{"formula": "BHCl* dissociation to BCl* + H* at the (111) surface of nickel", "xc": "harmonic transition-state theory on optB88-vdW//rev-vdW-DF2", "remark": "the same calculation in rev-vdW-DF2 missed its lab check on barriers", "log10 of the backward rate constant in s⁻¹ (300 °C, per site at unit coverages)": 9.5}